1. MnSc2O in R3m: DFT (PBEsol) frequency of the lowest Γ-point optical mode (negative values denote imaginary frequencies) 123.1 1/cm
2. Cu3S2 in R32: SCAN (remark: doubtful: the average over energy may be far from the value at the Fermi level itself, and can even change the other way) DOS within ~0.2 eV of EF 0.990 states/eV per atom